Mg2RuH6 (space group Fm-3m) (at 12 GPa) was studied in MS2 (remark: doubtful), where its mh* (harmonic average over directions) equals 7.952 m₀.
Within r2SCAN+D3(BJ), C6H5ClN2 (space group P-1) (remark: doubtful) is found to have a mh* (harmonic average over directions) of 4.039 m₀.
C12H16Cl4N2O6Pt (space group P-1) (at 8 GPa) was studied in optB88-vdW (remark: doubtful), where its mh* (harmonic average over directions) equals 2.085 m₀.
Cu6Si2O7 (space group C2/m) was studied in r2SCAN, where its mh* (harmonic average over directions) equals 3.117 m₀.
Mg3Cd2ZnSe6 (space group P3m1) was studied in GLLB-SC, where its mh* (harmonic average over directions) equals 0.509 m₀.
LiAgIn2Sn2Se8 (space group Imm2) was studied in r2SCAN (remark: doubtful), where its mh* (harmonic average over directions) equals 0.999 m₀.
C4H8N10O8 (space group P-1) (biaxial ε∥ = -0.8%, (010) plane) was studied in HSE06+D3(BJ) (remark: doubtful), where its mh* (harmonic average over directions) equals 5.857 m₀.
Within N12-SX, RbLi2BrCl2 (space group Immm) (ε = +1.6% along [010], all other strain components zero) (remark: doubtful) is found to have a mh* (harmonic average over directions) of 1.553 m₀.
C3H3ClN2O3 (space group P21/m) was studied in rVV10 (remark: doubtful), where its mh* (harmonic average over directions) equals 4.024 m₀.
Sn3PtS6Se2 (space group C2/m) was studied in r2SCAN+rVV10 (remark: doubtful), where its mh* (harmonic average over directions) equals 0.846 m₀.
Within M11-L, LiVSe2 (space group R3m) (biaxial ε∥ = -0.75%, (0001) plane) is found to have a mh* (harmonic average over directions) of 1.725 m₀.
alpha-As2Te3 (space group C2/m) (uniaxial [001] strain of +2%) was studied in r2SCAN+D3(BJ) (remark: doubtful), where its mh* (harmonic average over directions) equals 0.168 m₀. As measured, unstrained As2Te3 (C2/m) has a hole mass of 0.5 m_e.